Calculated properties

We ran MACE-MPA-0+D3(BJ) (machine-learned potential) on a neutral O vacancy (site 1 of 3) in orthorhombic TiSi3O8 in Cmmm (24-atom cell, chemical potentials of the pure elements) and found that its E_f is 6.49 eV.
We ran DFT (PBEsol) on a neutral Ge antisite on the Hf site in monoclinic HfGeO4 in C2/c (24-atom cell, chemical potentials of the pure elements) (remark: doubtful: it relaxed to a cell whose proportions differ from the given one's by over 8%) and found that its E_f is 8.02 eV.
We ran MACE-MPA-0 (machine-learned potential) on Si3GeSn2 in Imm2 and found that its lowest optical phonon frequency at Γ (imaginary shown as negative) is 67.16 cm⁻¹.
We ran r2SCAN meta-GGA on the (11-20) surface plane of trigonal Nb2WCN2 in P3m1 (thickness t = 8.8 Å) and found that its calculated E_g is 0.00 eV.